First-principles data

a single Au adatom at a close-packed step of Cu(100) / transition-state theory on r2SCAN+rVV10 (remark: this method missed its lab check on barriers) / rate constant k(25 °C) per path for hops along the step's lower edge 5.8e+06 s⁻¹ / rate constant k(100 °C) per path for hops along the step's lower edge 7.7e+07 s⁻¹ / rate constant k(250 °C) per path for hops along the step's lower edge 1.5e+09 s⁻¹ / rate constant k(400 °C) per path for hops along the step's lower edge 7.4e+09 s⁻¹
gas-phase MoOF4···Al(CH3)3 adduct formed prior to ligand exchange to MoO(CH3)F3 and Al(CH3)2F, singlet state / ωB97X-D3(BJ) / Mo–F separation for the bond that undergoes scission in the reaction 1.89 angstrom / Mayer bond order of the Mo–F bond broken in the reaction 0.67 / Al–C separation for the bond that undergoes scission in the reaction 1.97 angstrom / Mayer bond order of the Al–C bond broken in the reaction 1.04 / r_Mo–C (bond formed during the reaction) 3.79 angstrom / Mayer bond order of the Mo–C bond formed in the reaction 0.02
SiO2/Si(001), O atom (bonded to 2 Si at 1.61 to 1.63 Å with an angle of 144°; 3.9 Å from the defect's centre; 1.8 Å into the amorphous SiO2 from the interface) at a Si dangling bond (backed by three Si, a model of the Pb1 centre) with N in place of the Si (charge 0; 1.2 Å into the Si from the interface) in a stack / PBEsol ΔSCF on HSE06 geometries (remark: atoms' shifts narrowly missed their lab check; one small model of the interface) / O 1s chemical shift from the average binding energy in the bulk-like region of the amorphous SiO2 in the absence of the defect -0.64 eV / initial-state contribution to the O 1s core-level shift relative to the mean line position inside defect-free amorphous SiO2 -0.04 eV / final-state shift ΔEFS(O 1s) vs. the mean line inside a-SiO2 without the defect -0.60 eV
CF3C(O)O* → CF3CO* + O* on Ir(211) / RPBE//rev-vdW-DF2 / forward activation barrier from the adsorbed reactant 1.53 eV
bond cleavage in HCOOH* yielding HCOO* and H* on the (0001) facet of Ru after preadsorption of 1.3 C5H4Et per nm², supercell area of 1.59 nm² / harmonic transition-state theory on optB88-vdW//rev-vdW-DF2 (remark: the same calculation in rev-vdW-DF2 missed its lab check on clean surfaces' barriers) / base-10 logarithm of the forward reaction rate constant in s⁻¹ at 200 °C 12.5 / base-10 logarithm of the forward reaction rate constant in s⁻¹ at 300 °C 12.6 / base-10 logarithm of the forward reaction rate constant in s⁻¹ at 400 °C 12.7 / log10 of the backward rate constant in site⁻¹ s⁻¹ at 300 °C and unit coverages 2.3
Ti(cyclo[CCHCHCHCH])* → Ti* + cyclo[CCHCHCHCH]* on Al-terminated Al3Ti(110) / r2SCAN+rVV10//rev-vdW-DF2 (remark: this method puts whole depositions too far uphill) / reaction energy with each species adsorbed separately 1.96 eV
two-atom system of uncharged F and Rh in free space, unrestricted formalism, lowest electronic state obtained / scalar-relativistic r2SCAN / number of unpaired electrons (nα − nβ) at r = 1.1 Å 2 / number of unpaired electrons (nα − nβ) at r = 1.2 Å 2 / number of unpaired electrons (nα − nβ) at r = 1.3 Å 2 / number of unpaired electrons (nα − nβ) at r = 1.4 Å 2 / number of unpaired electrons (nα − nβ) at r = 1.5 Å 2 / number of unpaired electrons (nα − nβ) at r = 1.6 Å 2
gaseous SbMe2(NHMe), name: dimethyl(methylamido)antimony / ωB97M-V//ωB97X-D3(BJ) / energy change of the cation on relaxation from the neutral geometry -0.79 eV
180° domain wall on the (10-10) plane in wurtzite ZnS, IDB* model of the zigzag inversion domain boundary, ε11 = ε22 = +2% (3 = polar axis) / r2SCAN+rVV10 / d_mean(Zn) inside a domain 2.348 angstrom / average zinc bond length at the domain wall 2.347 angstrom / mean bond length of Zn at the moving wall's transition state 2.332 angstrom
Ni in Fm-3m, solute Ag on the (111) surface, unreconstructed, with the A step (close-packed, with a square microfacet), on the vicinal (557) surface with terraces 12.0 Å wide, one Ag per 7.3 Å of step, with Ag in place of a top-layer Ni atom in the terrace's middle / PBEsol / perpendicular distance d⊥ above the bulk-terminated terrace 0.43 angstrom / d_min(Ag-Ni) 2.54 angstrom
gas-phase dissociative ionization e⁻ + TeH(tBu) → TeH + tBu⁺ + 2 e⁻ / r2SCAN-D4//ωB97X-D3(BJ) (remark: not checked against measurements) / reaction threshold energy from thermochemistry at 0 K 8.52 eV
two-atom system of uncharged Rh and Pd in free space, head-on impact, CM-frame energies, lowest electronic state obtained / scalar-relativistic ωB97M-V (remark: not checked against measurements) / distance of closest approach at 1000 eV 0.696 angstrom / distance of closest approach at 3000 eV 0.498 angstrom
[BOF2(OH)]²⁻(aq), T-4 geometry, singlet spin state / ωB97M-V/SMD//B3LYP-D4 with 12 explicit outer waters / combined IAO charge of all outer-sphere H2O molecules -0.56 e
removal of one neutral SiH3 fragment from the free Co(SiH3)(CO)⁻ ion to leave Co(CO)⁻ / ωB97M-V//ωB97X-D3(BJ) (remark: not checked against measurements; unsure, as CCSD(T) disagrees; spin-contaminated) / 0 K dissociation energy 3.57 eV
removal of one neutral CO fragment from the free Rh(CO)(N2)⁻ ion to leave Rh(N2)⁻ / ωB97M-V//ωB97X-D3(BJ) (remark: not checked against measurements; unsure, as CCSD(T) disagrees) / 0 K dissociation energy 2.59 eV
Al in Fm-3m, under a constant hydrostatic pressure of 4 GPa, in tension along [111], other stresses relaxed, stress and strain counted from the hydrostatic state / r2SCAN / relative change in volume ΔV/V0 under 15% tensile strain 9.2 %